Computed values

Within hybrid DFT (HSE06), Sn2CaO4 (0 0 1) (space group #74) (Sn2O4 termination above Sn, from the bulk band edges) is found to have an ionization potential of 5.4 eV.

A Si interstitial (Si(i)) in gamma-yttrium disilicate was studied in r2SCAN with HSE06 band edges (remark: further charges may be stable), where its zero-phonon line for electron capture in charge state +4 equals 3.41 eV, its Franck–Condon shift for electron capture at charge +4 equals 1.94 eV, its emission peak energy for radiative electron capture in charge state +4 equals 1.47 eV and its luminescence band width at 300 K for capture of an electron by the defect with charge +4 equals 0.80 eV.